First-principles data

When LiYbAg2P2 in P-3m1 is calculated with r2SCAN+rVV10, the density of states within about 0.2 eV of the Fermi level is 0.883 states/eV per atom.